DFT results

## bare silicon (001) surface with a 2×1 reconstruction, gain peak (mostly the Si-H stretch of SiH bonded to three Si) in the infrared difference spectrum (after less before, reacting groups only, field normal to the surface, 20 cm-1 line width) of the step SiH3Cl(g) → SiH2Cl* + H* (at the two atoms of one dimer (bare Si and bare Si)), simulation cell of 2.4 nm²
r2SCAN+rVV10 results
remark: not checked against measurements; the product may have lower forms
gain in integrated IR intensity per cell, taken as that of one line of matching height: 9.3 km/mol

## α-cristobalite SiO2(101) with a single-silanol density of 4.9 nm⁻², gain peak (mostly the C-H stretch of CH bonded to two C and Ru; the higher in wavenumber of 2 such) in the infrared difference spectrum (after less before, reacting groups only, field normal to the surface, 20 cm-1 line width) of the step Ru(chd)(CO)3 → Ru(chd)(CO)2* + CO (chd = 1,3-cyclohexadiene), simulation cell of 1.6 nm²
r2SCAN+rVV10 results
remark: not checked against measurements; the product may have lower forms
gain in integrated IR intensity per cell, taken as that of one line of matching height: 3.4 km/mol